[r²SCAN] Co2Ta9S6 (P-62m): elastic shear modulus = 60.0 GPa, modulus of elasticity in tension = 157 GPa, transverse contraction ratio = 0.31, density = 10.6 g cm⁻³, modulus of hydrostatic compression = 138 GPa, universal elastic anisotropy (AU) = 0.20
[r²SCAN+rVV10] La6P2Se3S (C2/m): elastic shear modulus = 42.8 GPa, modulus of elasticity in tension = 109 GPa, transverse contraction ratio = 0.27, density = 5.86 g cm⁻³, modulus of hydrostatic compression = 77.8 GPa, universal elastic anisotropy (AU) = 1.6
[r²SCAN+rVV10] triclinic C7H4N2F2 (P-1, #2): elastic shear modulus = 5.2 GPa, modulus of elasticity in tension = 13.9 GPa, transverse contraction ratio = 0.33, density = 1.64 g cm⁻³, modulus of hydrostatic compression = 12.7 GPa, universal elastic anisotropy (AU) = 8.0
[r²SCAN+rVV10] La2Sb (P4/nmm): elastic shear modulus = 31.1 GPa, modulus of elasticity in tension = 78.3 GPa, transverse contraction ratio = 0.26, density = 6.72 g cm⁻³, modulus of hydrostatic compression = 53.6 GPa, universal elastic anisotropy (AU) = 0.19; vs experiment: La2Sb (I4/mmm): density 6.87 g/cm³ (298 K, X-ray density)
[r²SCAN] tetragonal Ti3Mo2Ga (P4/mmm, #123): elastic shear modulus = 38.1 GPa, modulus of elasticity in tension = 106 GPa, transverse contraction ratio = 0.39, density = 7.10 g cm⁻³, modulus of hydrostatic compression = 157 GPa, universal elastic anisotropy (AU) = 1.6
[r²SCAN+rVV10] orthorhombic Cs2AsH (Cmcm, #63): elastic shear modulus = 3.8 GPa, modulus of elasticity in tension = 10.2 GPa, transverse contraction ratio = 0.35, density = 3.54 g cm⁻³, modulus of hydrostatic compression = 11.1 GPa, universal elastic anisotropy (AU) = 0.81
[r²SCAN] BaSm2PdO5 (P4/mbm): elastic shear modulus = 64.9 GPa, modulus of elasticity in tension = 169 GPa, transverse contraction ratio = 0.30, density = 7.92 g cm⁻³, modulus of hydrostatic compression = 140 GPa, universal elastic anisotropy (AU) = 0.23
[r²SCAN] orthorhombic MgP2 (Cmce, #64): elastic shear modulus = 44.3 GPa, modulus of elasticity in tension = 109 GPa, transverse contraction ratio = 0.23, density = 2.54 g cm⁻³, modulus of hydrostatic compression = 67.3 GPa, universal elastic anisotropy (AU) = 0.09
[r²SCAN] cubic ScB12 (Fm-3m, #225): elastic shear modulus = 202 GPa, modulus of elasticity in tension = 466 GPa, transverse contraction ratio = 0.15, density = 2.86 g cm⁻³, modulus of hydrostatic compression = 224 GPa, universal elastic anisotropy (AU) = 0.40; vs experiment: density 2.836 g/cm³ (cubic, X-ray density)
[r²SCAN] cubic Hf4Bi3 (I-43d, #220): elastic shear modulus = 52.2 GPa, modulus of elasticity in tension = 133 GPa, transverse contraction ratio = 0.28, density = 13.3 g cm⁻³, modulus of hydrostatic compression = 99.3 GPa, universal elastic anisotropy (AU) = 0.34
[r²SCAN] hexagonal Y2Co3Al14 (P6_3/mmc, #194): elastic shear modulus = 81.1 GPa, modulus of elasticity in tension = 198 GPa, transverse contraction ratio = 0.22, density = 4.12 g cm⁻³, modulus of hydrostatic compression = 117 GPa, universal elastic anisotropy (AU) = 0.06
[r²SCAN] hexagonal La3RhAg2In3 (P-62m, #189): elastic shear modulus = 22.1 GPa, modulus of elasticity in tension = 59.7 GPa, transverse contraction ratio = 0.35, density = 7.93 g cm⁻³, modulus of hydrostatic compression = 66.9 GPa, universal elastic anisotropy (AU) = 0.27
[r²SCAN] TaRh5Zn4 (P4/mmm): elastic shear modulus = 73.2 GPa, modulus of elasticity in tension = 195 GPa, transverse contraction ratio = 0.33, density = 11.4 g cm⁻³, modulus of hydrostatic compression = 194 GPa, universal elastic anisotropy (AU) = 0.85
[r²SCAN] tetragonal LaCoGeN (P4/nmm, #129): elastic shear modulus = 72.7 GPa, modulus of elasticity in tension = 187 GPa, transverse contraction ratio = 0.28, density = 7.45 g cm⁻³, modulus of hydrostatic compression = 144 GPa, universal elastic anisotropy (AU) = 0.07
[r²SCAN] monoclinic HgS2O7 (P2_1/c, #14): elastic shear modulus = 9.2 GPa, modulus of elasticity in tension = 24.1 GPa, transverse contraction ratio = 0.31, density = 4.44 g cm⁻³, modulus of hydrostatic compression = 21.2 GPa, universal elastic anisotropy (AU) = 1.0
[r²SCAN] trigonal MgSbAsO6 (P-31c, #163): elastic shear modulus = 79.8 GPa, modulus of elasticity in tension = 201 GPa, transverse contraction ratio = 0.26, density = 5.42 g cm⁻³, modulus of hydrostatic compression = 128 GPa, universal elastic anisotropy (AU) = 0.65
[r²SCAN] cubic NbMn4Sn (F-43m, #216): elastic shear modulus = 63.9 GPa, modulus of elasticity in tension = 154 GPa, transverse contraction ratio = 0.21, density = 8.16 g cm⁻³, modulus of hydrostatic compression = 88.0 GPa, universal elastic anisotropy (AU) = 0.09
[r²SCAN] triclinic SrRuF6 (P-1, #2): elastic shear modulus = 25.7 GPa, modulus of elasticity in tension = 66.1 GPa, transverse contraction ratio = 0.29, density = 4.89 g cm⁻³, modulus of hydrostatic compression = 50.7 GPa, universal elastic anisotropy (AU) = 0.47
[r²SCAN+U] trigonal BiCoSeO6 (P-31c, #163): elastic shear modulus = 82.6 GPa, modulus of elasticity in tension = 213 GPa, transverse contraction ratio = 0.29, density = 7.06 g cm⁻³, modulus of hydrostatic compression = 168 GPa, universal elastic anisotropy (AU) = 0.59
[r²SCAN] orthorhombic Ca2Au (Pnma, #62): elastic shear modulus = 13.7 GPa, modulus of elasticity in tension = 36.8 GPa, transverse contraction ratio = 0.34, density = 5.36 g cm⁻³, modulus of hydrostatic compression = 38.9 GPa, universal elastic anisotropy (AU) = 0.49
[r²SCAN] orthorhombic Y4N2S3 (Pnnm, #58): elastic shear modulus = 43.6 GPa, modulus of elasticity in tension = 110 GPa, transverse contraction ratio = 0.26, density = 4.35 g cm⁻³, modulus of hydrostatic compression = 65.1 GPa, universal elastic anisotropy (AU) = 1.2
[r²SCAN] monoclinic Sc4AsTeSe2 (P2/m, #10): elastic shear modulus = 48.3 GPa, modulus of elasticity in tension = 121 GPa, transverse contraction ratio = 0.25, density = 5.17 g cm⁻³, modulus of hydrostatic compression = 80.8 GPa, universal elastic anisotropy (AU) = 0.76
[r²SCAN] CsCl-type HoAu: elastic shear modulus = 36.1 GPa, modulus of elasticity in tension = 96.6 GPa, transverse contraction ratio = 0.34, density = 13.4 g cm⁻³, modulus of hydrostatic compression = 101 GPa, universal elastic anisotropy (AU) = 0.01
[r²SCAN] tetragonal EuPtAs (I4_1md, #109): elastic shear modulus = 36.1 GPa, modulus of elasticity in tension = 96.4 GPa, transverse contraction ratio = 0.33, density = 10.5 g cm⁻³, modulus of hydrostatic compression = 94.2 GPa, universal elastic anisotropy (AU) = 0.14